First-principles data

MgZnO2 in R3m, rhombohedral | PET-OMAD-S (machine-learned potential) | bulk modulus 129 GPa